Simulation summary

CaYIn in P6₃/mmc by r2SCAN with the coupling to phonons => Sommerfeld constant from r2SCAN with any spin-orbit coupling correction included 1.03 mJ/(mol K²)
SrSeO₄ (strontium selenate) in I4₁/a by DFT-r2SCAN => heat of formation -1.8 eV per atom; vs lab value: SrSeO4 (P21/c): formation enthalpy = -1143 kJ/mol (298 K)
CrSi2-type HfSn₂ by DFT-r2SCAN => modulus of rigidity (G) 62 GPa, E-modulus 155 GPa
Sc₄Co₄Ge₇ in I4/mmm by DFT-r2SCAN => width of the photon-energy interval showing hyperbolic behaviour 0.00 eV, CIE 1976 a,b chroma 2, L* colour parameter 74, a* 1, color coordinate b* 2, minimum plasma energy over polarizations 1.32 eV
PbHf(BO₃)₂ in R3̄ by DFT-HSE06 => calculated minimum direct band gap 5.77 eV
Sc₄In₂O₉ in P3̄c1 by DFT-HSE06 => calculated bandgap 5.4 eV
Cu₂HgSnTeS₃ in Cm by DFT-r2SCAN => phonon mean-free-path at a normalised accumulated thermal conductivity of 0.5 at 300 K (Peierls–Boltzmann equation, r²SCAN) 54.9 nm, four-phonon contribution to the total scattering rate of heat-carrying phonons at 300 K (r2SCAN) 28.1 %
InAl3As4 in P-43m by DFT-HSE06 => calculated bandgap 2.2 eV
MgPd₈ in I4/mmm by DFT-r2SCAN => heat of formation -0.2 eV per atom
Cu₂ZnSnTe₃Se in Cm by DFT-r2SCAN => EPC constant λ at a p-type doping level of 0.05 holes/atom (r2SCAN) 0.118, ω_log (r2SCAN, 0.05 holes/atom) 9.1 meV, r2SCAN superconducting transition temperature from anisotropic theory with 0.05 holes per atom 0.0 K, r2SCAN Tc for p-type doping of 0.05 holes per atom 0.0 K
SrZn₂O₃ in Immm by r2SCAN, Reuss's bound at 300 K => r2SCAN Reuss-averaged bulk modulus at 300 K 124.1 GPa
Ti₄Al₂CO in P3̄m1 by isotropic Eliashberg theory in r2SCAN => isotropic Migdal–Eliashberg critical temperature 0.2 K
Y₃AsSe₂ in Immm by PBEsol with the coupling to phonons => Sommerfeld constant γ 7.79 mJ/(mol K²)
Tc₂PdPt₈ in C2/m by DFT-r2SCAN => ρ_calc 18.74 g/cc, formation energy with respect to competing phases -1 meV atom⁻¹, cohesive energy of the solid 5.78 eV per atom, total DOS at the Fermi energy 0.94 per eV per atom
ZrRhCu in Cmcm, (021) surface by DFT-r2SCAN => WF 3.5 eV
chalcopyrite cadmium silicon arsenide, temperature: 300 by DFT-HSE06 => κL,c (300 K, BTE, HSE06) 7.93 W m-1 K-1
Zr2Ni3P3 in Pnma by DFT-r2SCAN => net magnetization 0.0 μ_B/atom
SrPd₂Al₅ in P4mm by r2SCAN, with independent particles => thin-film extinction coefficient (k) at λ = 193 nm 1.55, real part of the film's complex refractive index at 193 nm 0.93, thickness needed to block 193 nm light to OD 3 73 nm
Ba₂MnS₃ in Pnma by DFT-HSE06 => calculated minimum direct band gap 2.78 eV
Sc₄GeN₃ in P6₃/mmc by DFT-r2SCAN => ρ_calc 4.59 g/cc, formation energy with respect to competing phases 31 meV atom⁻¹, cohesive energy of the solid 6.11 eV per atom, total DOS at the Fermi energy 0.14 per eV per atom
CuAlTeSe in Cc by HSEsol => calculated bandgap 2.2 eV
Dy₃Ni₆Ga₂ in Im3̄m by r2SCAN+rVV10 => bulk modulus K 116 GPa
double perovskite La₂NiTiO₆ by HSE06, on the structure from r2SCAN+U, of the electrons alone, at long wavelengths => n_HSE06 2.211, HSE06 birefringence 0.026
Ca₂In₅Bi in P4/mmm by DFT-r2SCAN => heat of formation -0.4 eV per atom